First-principles data

[DFT (r2SCAN)] FeNiPt (space group Amm2): nearest neighbours (Fe–Ni) = 2.51 Å, nearest neighbours (Fe–Pt) = 2.58 Å, nearest neighbours (Ni–Pt) = 2.59 Å